First-principles data

PdAuAg6 in P-6m2, neutral Ag interstitial, 24-atom cell
functional: AM05
average DOS within approximately ±0.4 eV of the Fermi level: 0.274 states/eV per atom

Cu3AsSe4 in Pmn21, neutral Cu-on-As antisite, 32-atom cell
functional: GGA-PBEsol
average DOS within approximately ±0.4 eV of the Fermi level: 0.501 states/eV per atom

Ta$_5$W$_2$ in No. 166, neutral W-site vacancy, periodic cell with 28 atoms
functional: GGA-PBEsol
average DOS within approximately ±0.4 eV of the Fermi level: 0.966 states/eV per atom

In$_4$Ga$_3$As$_2$Sb$_5$ in No. 1
functional: BEEF-vdW
average DOS within approximately ±0.4 eV of the Fermi level: 0.517 states/eV per atom

Ta$_2$NbIn$_2$S$_6$ in No. 5, Te dopant on a S site, 1/18 substitution
functional: r²SCAN
average DOS within approximately ±0.4 eV of the Fermi level: 0.263 states/eV per atom

Sc$_2$RuAl$_3$ in No. 194, Cd dopant on an Al site, with 5.56% cadmium
functional: SG4
remark: doubtful: the average over energy may be far from the value at the Fermi level itself, and can even change the other way
average DOS within approximately ±0.4 eV of the Fermi level: 0.644 states/eV per atom

SrPtAl$_2$ in No. 166, neutral B interstitial, periodic cell with 32 atoms
functional: r²SCAN+rVV10
average DOS within approximately ±0.4 eV of the Fermi level: 0.412 states/eV per atom

Zr$_2$ZnGa$_3$ in No. 166, Ti dopant on a Zr site, 1/8 substitution
functional: GGA-PBEsol
average DOS within approximately ±0.4 eV of the Fermi level: 0.480 states/eV per atom

ScHf$_5$N$_6$ in No. 12, neutral Sc antisite on the Hf site (site 1 of 3), periodic cell with 36 atoms
functional: GGA-PBEsol
average DOS within approximately ±0.4 eV of the Fermi level: 0.281 states/eV per atom

SrHgSn in No. 36
functional: optB88-vdW
average DOS within approximately ±0.4 eV of the Fermi level: 0.227 states/eV per atom

BaNi$_2$SnSb in No. 129, Mg dopant on a Sn site, with 25% magnesium
functional: PBEsol+SOC
average DOS within approximately ±0.4 eV of the Fermi level: 0.784 states/eV per atom

Sc5Ir6Sn in C2/m, neutral Ir-on-Sc antisite (site 2 of 3), 24-atom cell
functional: r²SCAN+SOC
average DOS within approximately ±0.4 eV of the Fermi level: 0.431 states/eV per atom

ZrCu5Al7 in C2, neutral Cu vacancy (next to 7 Al and 3 Cu), 26-atom cell
functional: r²SCAN+SOC
average DOS within approximately ±0.4 eV of the Fermi level: 0.254 states/eV per atom

BaRh$_3$Ge$_2$ in No. 191, Y dopant on a Ba site, 1/6 substitution
functional: optB86b-vdW
average DOS within approximately ±0.4 eV of the Fermi level: 0.363 states/eV per atom

MnRu$_2$As in No. 225
functional: GGA-PBEsol
average DOS within approximately ±0.4 eV of the Fermi level: 0.596 states/eV per atom
spin polarization near E$_F$: 77.46 %
maximum spin magnetic moment on a single atom: 3.317 μB

Cu$_3$In$_2$ in No. 164
functional: GGA-PBEsol
average DOS within approximately ±0.4 eV of the Fermi level: 0.238 states/eV per atom

MgLaNi2As2 in C2/m
functional: HSE
average DOS within approximately ±0.4 eV of the Fermi level: 0.335 states/eV per atom

WMo in No. 146
functional: MS0
average DOS within approximately ±0.4 eV of the Fermi level: 0.501 states/eV per atom

TiMo$_3$S$_2$Te$_6$ in No. 156, Se dopant on a Te site (site 1 of 6), 1/24 substitution
functional: r²SCAN
average DOS within approximately ±0.4 eV of the Fermi level: 0.242 states/eV per atom

NiPd2Si4 in C2/m
functional: DFT-LDA
average DOS within approximately ±0.4 eV of the Fermi level: 0.319 states/eV per atom

Be$_2$Ru in No. 194
functional: r²SCAN+SOC
average DOS within approximately ±0.4 eV of the Fermi level: 0.603 states/eV per atom

TaSn$_4$Se$_{10}$ in No. 164, Sb dopant on a Sn site (site 2 of 2), 1/12 substitution
functional: optPBE-vdW
average DOS within approximately ±0.4 eV of the Fermi level: 0.233 states/eV per atom

Co$_2$SiGe in No. 8
functional: r²SCAN+rVV10
average DOS within approximately ±0.4 eV of the Fermi level: 0.571 states/eV per atom

LaY$_2$Pd$_9$ in No. 123
functional: OFR2
average DOS within approximately ±0.4 eV of the Fermi level: 0.514 states/eV per atom

Ta$_5$VRhNi in No. 25
functional: r²SCAN
average DOS within approximately ±0.4 eV of the Fermi level: 0.814 states/eV per atom
polycrystalline shear modulus in the Voigt-Reuss-Hill approximation: 105.6 GPa
Young's modulus (Voigt–Reuss–Hill average): 273.7 GPa
V$_6$RhNi–Ta$_6$RhNi mixing energy (Pm-3 endmembers as reference): 25.27 meV/atom
VRH Poisson's ratio: 0.296
polycrystalline P-wave velocity: 5.020 km s⁻¹

TaPd$_2$ in No. 71, Ag dopant on a Ta site, 1/9 substitution
functional: r²SCAN
average DOS within approximately ±0.4 eV of the Fermi level: 0.546 states/eV per atom

Sr$_2$Pt$_4$Zn$_3$In in No. 115
functional: HSEsol
average DOS within approximately ±0.4 eV of the Fermi level: 0.289 states/eV per atom

Ti$_5$Si$_3$O in No. 193, neutral Si-site vacancy, periodic cell with 36 atoms
functional: r²SCAN
average DOS within approximately ±0.4 eV of the Fermi level: 0.575 states/eV per atom

Ag$_2$HgGeS$_2$Te$_2$ in No. 42
functional: HISS
average DOS within approximately ±0.4 eV of the Fermi level: 0.011 states/eV per atom

YPd9In2 in P4/mmm, neutral O interstitial, 24-atom cell
functional: vdW-DF2
average DOS within approximately ±0.4 eV of the Fermi level: 0.624 states/eV per atom

MnRuCoSn in F-43m, neutral Ru-on-Co antisite, 32-atom cell
functional: r²SCAN
remark: doubtful
average DOS within approximately ±0.4 eV of the Fermi level: 0.702 states/eV per atom
spin polarization near E$_F$: 31.00 %
total spin magnetic moment of the cell: 33.87 μB
maximum spin magnetic moment on a single atom: 3.562 μB

2H-NbS2 in P63/mmc, Y substituting for Nb, 1 in 8
functional: GFN1-xTB (tight binding)
remark: doubtful: it relaxed to a cell whose proportions differ from the given one's by over 8%
average DOS within approximately ±0.4 eV of the Fermi level: 0.919 states/eV per atom